First-principles data

| compound | symmetry | case | theory | result |
|---|---|---|---|---|
| InAl2NAs2 | P3m1 | on the lattice of InGa2NAs2 | r2SCAN | mean distance to the closest neighbouring atom 2.276 angstrom; avg. 1NN shell distance (Al site) 2.310 angstrom |
| CuMoFe2Pt4 | P4/mmm, No. 123 | under biaxial strain of +1.5% in the (001) plane, other dimensions fixed | PBEsol | mean distance to the closest neighbouring atom 2.672 angstrom; distance from molybdenum to the closest atom in its first coordination shell 2.757 angstrom; longest Mo–X distance (X = first-shell neighbor) 2.770 angstrom |
| ZnInSiN3 | Cc | on the lattice of ZnInGeN3 | HSE06 | mean distance to the closest neighbouring atom 1.879 angstrom; mean bond length between the Si site and its 4 nearest neighbours 1.784 angstrom |
| In3Ga3PSb5 | Pm | +2.4% uniaxial strain along [001], other dimensions held | r2SCAN | mean distance to the closest neighbouring atom 2.649 angstrom; distance from gallium to the closest atom in its first coordination shell 2.632 angstrom; longest Ga–X distance (X = first-shell neighbor) 2.708 angstrom |
| Bi2FeScO6 | P4/mmm, No. 123 | in the unit cell of Bi2FeAlO6 | r2SCAN | mean distance to the closest neighbouring atom 2.007 angstrom; mean bond length between the Sc site and its 6 nearest neighbours 1.951 angstrom |
| La2Ni4CuSi3 | P-4m2, No. 115 | under biaxial strain of -1.5% in the (110) plane, other dimensions fixed | r2SCAN | mean distance to the closest neighbouring atom 2.489 angstrom; distance from copper to the closest atom in its first coordination shell 2.373 angstrom; longest Cu–X distance (X = first-shell neighbor) 2.373 angstrom |
| TaNbPt | Fmmm, No. 69 | in the unit cell of TaNbNi | r2SCAN | mean distance to the closest neighbouring atom 2.562 angstrom; mean bond length between the Pt site and its 10 nearest neighbours 2.603 angstrom |
| Y2Zr2Rh3 | R-3m, No. 166 | under biaxial strain of +1% in the (0001) plane, other dimensions fixed | r2SCAN | mean distance to the closest neighbouring atom 2.830 angstrom; distance from rhodium to the closest atom in its first coordination shell 2.761 angstrom; longest Rh–X distance (X = first-shell neighbor) 3.392 angstrom |
| AuZrPO5 | C2/c, No. 15 | in the unit cell of AgZrPO5 | r2SCAN | mean distance to the closest neighbouring atom 1.733 angstrom; mean bond length between the Au site and its 3 nearest neighbours 2.338 angstrom |
| Te2Se | R3m | +2.4% biaxial strain in the (0001) plane, other dimensions held | HSE06+D3 | mean distance to the closest neighbouring atom 2.887 angstrom; distance from tellurium to the closest atom in its first coordination shell 2.832 angstrom; longest Te–X distance (X = first-shell neighbor) 2.996 angstrom |
| SbGaN2 | P-3m1, No. 164 | in the unit cell of AlGaN2 | r2SCAN | mean distance to the closest neighbouring atom 2.012 angstrom; mean bond length between the Sb site and its 6 nearest neighbours 2.179 angstrom |
| BeHg4Se5 | I-4, No. 82 | under biaxial strain of +1.6% in the (100) plane, other dimensions fixed | r2SCAN | mean distance to the closest neighbouring atom 2.487 angstrom; distance from beryllium to the closest atom in its first coordination shell 2.280 angstrom; longest Be–X distance (X = first-shell neighbor) 2.286 angstrom |